a-SiO₂ with 4.1 surface OH sites per nm², band of the Si-O stretch of OH bonded to Si (mixed with the bend of OH bonded to Si; motion of the slab's own bonds; the higher in wavenumber of 2 such; one mode per cell) at the reacting site after the step O-H* + SiH3(NiPr2) → O-SiH3* + HNiPr2, cell area 1.5 nm² by PBEsol (remark: not checked against measurements; one small patch, and a learned potential made the glass; the product may have lower forms; rough, from few k-points) -> IR intensity per cell summed over both in-plane directions 29 km/mol